Calculated properties

formula & symmetry & theory & electron work function [eV] \\
\hline
(121)-oriented Ag$_2$Au$_3$ surface & P4/m & r²SCAN & 4.8 \\